DFT results

Rb3Pr2BiS6 (space group C2/m) / r2SCAN+rVV10 / field gradient Vzz (Bi) -4.57 ×10²¹ V/m² / field gradient's asymmetry (Bi) 0.00 / quadrupole coupling size (Bi) 46.6 MHz / highest NQR line (Bi) 7.76 MHz
CaNi2TeO6 (space group R3) / r2SCAN+U / field gradient Vzz (Ca) 1.76 ×10²¹ V/m² / field gradient's asymmetry (Ca) 0.00 / quadrupole coupling size (Ca) 1.74 MHz / highest NQR line (Ca) 0.373 MHz / field gradient Vzz (Te) 0.59 ×10²¹ V/m² / field gradient's asymmetry (Te) 0.00
CrIr2Zn2 (space group I4/mmm) / r2SCAN meta-GGA / field gradient Vzz (Cr) 2.19 ×10²¹ V/m² / field gradient's asymmetry (Cr) 0.08 / quadrupole coupling size (Cr) 7.95 MHz / highest NQR line (Cr) 3.98 MHz / field gradient Vzz (Zn) -0.51 ×10²¹ V/m² / field gradient's asymmetry (Zn) 0.14
V5Ru6Ge (space group P2/m) / r2SCAN meta-GGA / field gradient Vzz (Ge) -1.76 ×10²¹ V/m² / field gradient's asymmetry (Ge) 0.47 / quadrupole coupling size (Ge) 8.34 MHz / highest NQR line (Ge) 1.36 MHz